Formula; System; Method; Remark; Result
an O vacancy with added Se near the interface of amorphous SiO2 on amorphous InGaZnO4 (model 2); 0.5 Å into the amorphous InGaZnO4 from interface 1; HSE06; "one site in one model; the glass itself may hold the carrier; includes a wider rearrangement of the stack; this method missed its lab check"; transition level above valence band of amorphous InGaZnO4 (+2/0) 1.66 eV
V_O + 2 H near the a-Al2O3/a-InGaZnO4 interface; d_int = 0.4 Å (in a-Al2O3, from interface #2); HSE06; "one site in one model; a metastable level; this method missed its lab check"; transition level above valence band of amorphous InGaZnO4 (+1/0) 2.07 eV